DFT results

Calculations on AlCuSiTe₄ (space group I4̄) (gap: HSE06, wavelength: 589, thickness: 500) with r²SCAN+rVV10 yield a calculated Kane energy EP of the lowest direct interband transition of 0.00 eV.
With r²SCAN+rVV10, we obtain for Li4SnS4 (space group I-42m) a formation energy from the elements of -1.10 eV/atom.
Calculations on the Y-decorated Σ11(113) boundary in Ag with PBE yield a work of separation (WoS) of 1.63 J/m2, a segregation energy for the most loosely bound solute of -0.192 eV and a GB expansion of 0.746 angstrom.
With DFT-r2SCAN, we obtain for Ti3Ge3Sb2S (space group Cmme) a magnetic moment of 0.00 μ_B/atom.
With DFT-r2SCAN, we obtain for the (103) surface of BiTh2N2 (space group I4/mmm) a γ_surf of 0.90 J/m2.
With HSE (33% exact exchange) with PBEsol spin-orbit shift, we obtain for InAs incorporating 47% GaAs and 10^18.7 zinc atoms per cm³, grown at 900 °C with anion share 0.6 under a hydrogen pressure of 10^−1 bar and subsequently heat-treated at 400 °C an acceptor level EA of 0.0198 eV.
With DFT-HSE06, we obtain for LiAsF6 (space group P42/m) a calculated band gap of 8.37 eV.
Calculations on LaOSe (space group Cmce) with PET-OMat, on slabs that it relaxed and DFT didn't yield an area-weighted surface energy ⟨γ⟩ from the Wulff construction (MLIP-relaxed slabs, no DFT relaxation) of 0.47 J/m2, an A_hkl/A_total of the dominant {hkl} form in the Wulff construction (MLIP-only slab relaxation) of 79 %, a flatness of the Wulff polyhedron from surface slabs optimised solely by an ML potential of 1.44, a Wulff shape elongation (slabs relaxed with an MLIP only) of 1.01 and an equilibrium morphology sphericity from slabs optimized solely with a machine learning force field of 0.88.